HSE12s run on TiPt₂Al₄ in No. 166, (112̄0) face, 10.7 Å film finished: calculated band gap = 0.00 eV
r2SCAN run on Ta2TiO6 in P42/mnm, (001) surface, 8.9 Å film finished: mean distance to the nearest neighbour = 1.931 Å, distance between the film's outermost nuclei = 7.491 Å, shortest distance between two atoms = 1.874 Å
r2SCAN+SOC run on Ta6MoC7 in C2/m, Hf substituting for Ta (site 1 of 3), 1 in 18 (remark: doubtful: it includes the strain energy of another functional's geometry) finished: substitution energy = -0.93 eV
HISS run on CoPd4Al5 in P4/mmm, (110) surface, 8.5 Å film finished: calculated band gap = 0.00 eV